Calculated properties

When 2H-Si is calculated with GGA-PBE, the density ρ is 2.275 g/cm3, the average nearest-neighbor distance is 2.366 Å, the lattice constant a is 3.855 Å, the c lattice constant is 6.371 Å and the min. NN distance for Si is 2.366 Å. Measurements on it find a = 3.8, c = 6.28 Å (Si(IV), hexagonal hP4, 293 K, metastable phase). Measurements on Si (cubic, Fd-3m) find a density of 2.33 g/cm³ (298 K).

We ran GGA-PBEsol on In6PN5 (space group P31m) and found that its density ρ is 6.496 g/cm3, its average nearest-neighbor distance is 2.186 Å, its lattice constant a is 6.293 Å, its c lattice constant is 5.887 Å and its average In-site bond length (first coordination sphere) is 2.190 Å.

We ran GGA-PBEsol on gamma′-Pt3Al (uniaxial strain ε = +1.5% along [110]) and found that its density ρ is 17.44 g/cm3, its average nearest-neighbor distance is 2.730 Å, its shortest Al–X distance (X in the first shell) is 2.730 Å, its largest Al–ligand distance in the first coordination shell is 2.777 Å and its mean ε_trans is -0.451 %. In experiments on unstrained Pt3Al (phase not stated), the density is 17.453 g/cm³ (X-ray).

We ran GGA-PBEsol on In (space group P63/mmc) and found that its density ρ is 7.544 g/cm3, its average nearest-neighbor distance is 3.291 Å, its lattice constant a is 3.297 Å, its c lattice constant is 10.74 Å and its average distance from the In site to its 12 nearest neighbors is 3.294 Å. Measurements on In (face-centred tetragonal, I4/mmm) find a density of 7.3 g/cm³ (293.2 K).

When Se2MoO9 (space group Cmmm) is calculated with GGA-PBE, the density ρ is 4.059 g/cm3, the average nearest-neighbor distance is 1.841 Å, the lattice constant a is 7.002 Å, the unit-cell edge length b is 12.47 Å, the c lattice constant is 3.730 Å and the average distance from the Se site to its 6 nearest neighbors is 1.850 Å.

We ran DFT-LDA on NaFeO2 (space group R-3m) (spins antiparallel between neighbouring (10-11) planes) and found that its density ρ is 5.130 g/cm3 and its average nearest-neighbor distance is 2.002 Å. In the lab, NaFeO2 (phase not stated) shows a density of 4.05 g/cm³.

When BeSe (space group P63/mmc) is calculated with GGA-PBEsol, the density ρ is 5.046 g/cm3, the average nearest-neighbor distance is 2.438 Å, the lattice constant a is 3.486 Å, the c lattice constant is 5.503 Å and the min. NN distance for Be is 2.438 Å. In experiments on BeSe (sphalerite, F-43m), the density is 4.315 g/cm³.

When Ge3N4 (space group I-43d) is calculated with GGA-PBE, the density ρ is 5.602 g/cm3, the average nearest-neighbor distance is 1.864 Å, the lattice constant a is 6.874 Å and the min. NN distance for Ge is 1.864 Å. In the lab, Ge3N4 (rhombohedral, R-3) shows a density of 5.25 g/cm³ (pycnometry).

When TiCoCl6 (space group R3) is calculated with rVV10, the density ρ is 2.906 g/cm3, the average nearest-neighbor distance is 2.382 Å, the lattice constant a is 6.091 Å, the c lattice constant is 17.05 Å and the average distance from the Co site to its 6 nearest neighbors is 2.441 Å.

When MnGaSe2I (space group P2/m) is calculated with GGA-PBEsol (remark: not the ground state), the density ρ is 5.327 g/cm3, the average nearest-neighbor distance is 2.569 Å, the lattice constant a is 4.434 Å, the unit-cell edge length b is 3.718 Å, the c lattice constant is 7.889 Å and the conventional unit cell angle β is 101.0 deg.

We ran GGA-PBEsol on Ba2InSbTe5 (space group Cmc21) and found that its density ρ is 6.032 g/cm3, its average nearest-neighbor distance is 2.985 Å, its lattice constant a is 4.553 Å, its unit-cell edge length b is 20.27 Å, its c lattice constant is 13.71 Å and its average Te-site bond length (first coordination sphere) is 2.953 Å. As measured, Ba2InSbTe5 (orthorhombic) has a density of 6 g/cm³ (153 K, calculated from X-ray cell).

When MgCaF4 (space group Cmmm) is calculated with GGA-PBE, the density ρ is 2.818 g/cm3, the average nearest-neighbor distance is 2.063 Å, the lattice constant a is 6.978 Å, the unit-cell edge length b is 7.127 Å, the c lattice constant is 3.326 Å and the average distance from the Ca site to its 6 nearest neighbors is 2.260 Å.

When Pd3Ir (space group C2/c) is calculated with r2SCAN meta-GGA, the density ρ is 14.42 g/cm3, the average nearest-neighbor distance is 2.695 Å, the lattice constant a is 9.544 Å, the unit-cell edge length b is 5.524 Å, the c lattice constant is 4.752 Å and the conventional unit cell angle β is 109.9 deg.

When SiNbN2 (space group I41/amd) is calculated with GGA-PBE, the density ρ is 6.207 g/cm3, the average nearest-neighbor distance is 1.967 Å, the lattice constant a is 4.367 Å, the c lattice constant is 8.364 Å and the average distance from the Si site to its 6 nearest neighbors is 2.092 Å.

We ran GGA-PBE on V (space group Im-3m) and found that its density ρ is 6.281 g/cm3, its average nearest-neighbor distance is 2.596 Å, its lattice constant a is 2.998 Å and its average distance from the V site to its 8 nearest neighbors is 2.596 Å. Experiment gives it a density of 5.96 g/cm³ (bcc, 293 K) and a = 3.028 Å (polycrystal, wire, before zinc uptake, X-ray diffraction).

When GaSb3STe5 (space group R3m) is calculated with PBE+D3(BJ), the density ρ is 6.401 g/cm3, the average nearest-neighbor distance is 2.902 Å, the lattice constant a is 4.139 Å, the c lattice constant is 57.98 Å and the average distance from the Ga site to its 6 nearest neighbors is 2.889 Å.

When Sn4S3Se3Te2 (space group P3m1) is calculated with PBE+D3(BJ), the density ρ is 5.983 g/cm3, the average nearest-neighbor distance is 2.770 Å, the lattice constant a is 3.724 Å, the c lattice constant is 24.57 Å and the average distance from the Sn site to its 6 nearest neighbors is 2.850 Å.

We ran r2SCAN meta-GGA on KScHf2O6 (space group Amm2) and found that its density ρ is 6.545 g/cm3, its average nearest-neighbor distance is 2.085 Å, its lattice constant a is 8.136 Å, its unit-cell edge length b is 5.659 Å, its c lattice constant is 5.919 Å and its average distance from the Hf site to its 4 nearest neighbors is 2.025 Å.

When AgGaO2 (space group Cmmm) is calculated with GGA-PBE, the density ρ is 5.706 g/cm3, the average nearest-neighbor distance is 2.000 Å, the lattice constant a is 7.989 Å, the unit-cell edge length b is 9.798 Å, the c lattice constant is 3.117 Å and the average distance from the Ag site to its 4 nearest neighbors is 2.381 Å.

We ran GGA-PBEsol on W3GaN (space group Pm-3m) (-1.2% uniaxial strain along [001]) and found that its density ρ is 15.60 g/cm3, its average nearest-neighbor distance is 2.201 Å, its shortest N–X distance (X in the first shell) is 2.017 Å, its largest N–ligand distance in the first coordination shell is 2.047 Å and its mean ε_trans is 0.252 %.

We ran GGA-PBE on Zn2WGeO6 (space group R3) and found that its density ρ is 6.414 g/cm3, its average nearest-neighbor distance is 1.918 Å, its lattice constant a is 5.373 Å, its c lattice constant is 15.01 Å and its average distance from the W site to its 6 nearest neighbors is 1.987 Å.

We ran GGA-PBE on PdGa2 (space group I4/mcm) and found that its density ρ is 8.052 g/cm3, its average nearest-neighbor distance is 2.672 Å, its lattice constant a is 6.061 Å and its average distance from the Pd site to its 10 nearest neighbors is 2.690 Å.

When beta-quartz GeO2 is calculated with GGA-PBE, the density ρ is 3.435 g/cm3, the average nearest-neighbor distance is 1.752 Å, the lattice constant a is 5.427 Å, the c lattice constant is 5.948 Å and the average distance from the Ge site to its 4 nearest neighbors is 1.752 Å. As measured, GeO2 (phase not stated) has a density of 4.228 g/cm³ (298 K).

We ran GGA-PBE on Sr2ZrMnO6 (space group P4/mmm) (remark: not the ground state) and found that its density ρ is 5.308 g/cm3, its average nearest-neighbor distance is 2.117 Å, its lattice constant a is 4.057 Å, its c lattice constant is 7.932 Å and its average distance from the Mn site to its 6 nearest neighbors is 1.971 Å.